First-principles data

LAK on r2SCAN geometries run on InGaZnO₄ in the amorphous phase, Ga atom (neighbours O at 1.87, 1.88 and 1.90 Å; H at 1.73 Å; nearest metal Ga at 2.91 Å; 1.66 Å from the defect) at an O vacancy holding one H (charge 0; as H on metal; the missing O was bonded to 2 Ga and 1 Zn; nearest metals Ga at 1.7 Å, Ga at 1.8 Å, Zn at 2.0 Å, Zn at 3.8 Å and In at 3.8 Å) (remark: a learned potential made the glass; it may ionize in a larger cell; this form is never the stable one in HSE06) finished: net s spin on the atom (in its PAW sphere) = 0.004 electrons, net p spin on the atom (in its PAW sphere) = 0.020 electrons, net d spin on the atom (in its PAW sphere) = 0.018 electrons